DFT results

Ba₄PtOI₂ (P2/m, #10); r²SCAN; ρ_calc 5.973 g/cc; average distance from each atom to its closest neighbor 2.991 Å; cell parameter a 7.404 Å; unit cell dimension b 4.538 Å; c 8.729 Å; conventional unit-cell parameter β 106.0 °
Ba₂TiO₃H (Immm, #71); r²SCAN; ρ_calc 5.776 g/cc; average distance from each atom to its closest neighbor 2.203 Å; cell parameter a 3.922 Å; unit cell dimension b 4.078 Å; c 13.36 Å; average distance from the Ti site to its 6 nearest neighbors 1.990 Å